In2O3 in P3121 was studied in DFT (PBEsol) (remark: doubtful: the gap is so narrow that the bands may be inverted), where its hole effective mass m_h* harmonically averaged over directions equals 1.968 m_e.
InB5Al2N8 in I-4m2 was studied in DFT (PBEsol) (remark: doubtful), where its hole effective mass m_h* harmonically averaged over directions equals 0.882 m_e.
Zr2N2O in I4/mmm was studied in DFT (PBEsol) (remark: doubtful), where its hole effective mass m_h* harmonically averaged over directions equals 0.736 m_e.
GaAl4P5 in Imm2 was studied in DFT (r2SCAN), where its hole effective mass m_h* harmonically averaged over directions equals 0.337 m_e.
Within rSCAN, Sr3WO6 in R-3 (remark: doubtful) is found to have a hole effective mass m_h* harmonically averaged over directions of 3.712 m_e.
sulvanite-type Cu3TaSe4 in P-43m (+2.4% uniaxial strain along [111], other dimensions held) was studied in optB88-vdW, where its hole effective mass m_h* harmonically averaged over directions equals 0.677 m_e, its strain energy equals 2.352 meV/atom and its σ_uniaxial (tensile > 0) equals 1.372 GPa.
Within DFT (PBEsol), B5P2As2Sb in I-4m2 (remark: doubtful: the gap is so narrow that the bands may be inverted) is found to have a hole effective mass m_h* harmonically averaged over directions of 0.260 m_e.
MgCo2O4 in Pmmn (-1.2% (100) biaxial strain) was studied in r2SCAN+rVV10 (remark: doubtful), where its hole effective mass m_h* harmonically averaged over directions equals 3.216 m_e.
Within DFT (PBE), hexagonal BN (+1% (0001) biaxial strain) (remark: doubtful) is found to have a hole effective mass m_h* harmonically averaged over directions of 0.917 m_e.
Within AM05, In2AlN3 in P3m1 (+1% (0001) biaxial strain) is found to have a hole effective mass m_h* harmonically averaged over directions of 0.224 m_e.
W3MoSe8 in Imm2 ((010) biaxial strain, ε_∥ = -2.25%, ε_⊥ = 0) was studied in TPSS, where its hole effective mass m_h* harmonically averaged over directions equals 0.979 m_e.
Within DFT (LDA), Al2GaAs3 in I-4m2 is found to have a hole effective mass m_h* harmonically averaged over directions of 0.183 m_e.
HgMg3S2Se2 in Pmm2 was studied in DFT (PBEsol) (remark: doubtful), where its hole effective mass m_h* harmonically averaged over directions equals 0.497 m_e.
ScN in P63/mmc (+1.5% (0001) biaxial strain) was studied in DFT (PBE), where its hole effective mass m_h* harmonically averaged over directions equals 0.348 m_e, its strain energy equals 5.717 meV/atom and its average in-plane stress (tensile positive) equals 4.505 GPa.
Within DFT (PBEsol), ilmenite-type CaSnO3 (remark: doubtful) is found to have a hole effective mass m_h* harmonically averaged over directions of 2.109 m_e.
YSc2InN4 in I4/mmm was studied in DFT (PBEsol) (remark: doubtful), where its hole effective mass m_h* harmonically averaged over directions equals 0.434 m_e.
Within revPBE+D3(BJ), orthorhombic tridymite (SiO2) in C2221 (remark: doubtful) is found to have a hole effective mass m_h* harmonically averaged over directions of 2.401 m_e.
Within optB88-vdW, hexagonal Ge2Sb2Te5 in P-3m1 (uniaxially strained by -2% along [11-20]) is found to have a hole effective mass m_h* harmonically averaged over directions of 0.087 m_e, a strain energy of 2.393 meV/atom and a σ_uniaxial (tensile > 0) of -1.188 GPa.
Ca2ZrTiO6 in Pmm2 was studied in DFT (PBE) (remark: doubtful), where its hole effective mass m_h* harmonically averaged over directions equals 1.755 m_e.
Within DFT (PBE), ScPb2NbO6 in Amm2 is found to have a hole effective mass m_h* harmonically averaged over directions of 0.640 m_e.
Li2HfF6 in P-31m was studied in DFT (PBE) (remark: doubtful), where its hole effective mass m_h* harmonically averaged over directions equals 2.215 m_e.
SnBr4 in P21/c (at 4 GPa) was studied in DFT (LDA), where its hole effective mass m_h* harmonically averaged over directions equals 0.751 m_e.
MgGeO2 in C2/m was studied in GLLB-SC, where its hole effective mass m_h* harmonically averaged over directions equals 0.804 m_e.
Within r2SCAN+D3(BJ), gamma-GaSe ((0001) biaxial strain, ε_∥ = +2%, ε_⊥ = 0) is found to have a hole effective mass m_h* harmonically averaged over directions of 0.296 m_e, a strain energy of 7.246 meV/atom and an average in-plane stress (tensile positive) of 2.398 GPa. Experiment gives GaSe (phase not stated) a hole mass of 0.5 m_e (density-of-states, approximate value, p-type, Hall constant).
Ca2Mg2OF6 in Pmmn (-2% (001) biaxial strain) was studied in PBE+D3(BJ) (remark: doubtful), where its hole effective mass m_h* harmonically averaged over directions equals 9.335 m_e.
Within DFT (PBE), In3Ga4AlN8 in Pm is found to have a hole effective mass m_h* harmonically averaged over directions of 0.227 m_e.
Cu2InAlO4 in P2/m was studied in r2SCAN+rVV10, where its hole effective mass m_h* harmonically averaged over directions equals 1.216 m_e.
ZrWO5 in Pm was studied in DFT (r2SCAN), where its hole effective mass m_h* harmonically averaged over directions equals 1.937 m_e.
Within DFT (PBEsol), SnGe2O6 in C2 (+2% biaxial strain in the (010) plane) (remark: doubtful) is found to have a hole effective mass m_h* harmonically averaged over directions of 7.008 m_e.
ZrSi4GeN8 in I-4 was studied in DFT (r2SCAN) (remark: doubtful), where its hole effective mass m_h* harmonically averaged over directions equals 2.044 m_e.
Na3H6TaO7 in R3 (+2.4% (0001) biaxial strain) was studied in DFT (PBE) (remark: doubtful), where its hole effective mass m_h* harmonically averaged over directions equals 5.649 m_e.
Within DFT (PBE), vacancy-ordered double perovskite Cs2SnCl6 ((110) biaxial strain, ε_∥ = -3%, ε_⊥ = 0) (remark: doubtful) is found to have a hole effective mass m_h* harmonically averaged over directions of 1.917 m_e.